orthorhombic MgSiN2 (space group Pna21), (100) surface, 10.6 Å film; GGA-PBEsol; ionization potential: 4.8 eV
InAlN2 (space group P3m1), (11-20) surface, 4.9 Å film; PBEsol+D3; ionization potential: 5.1 eV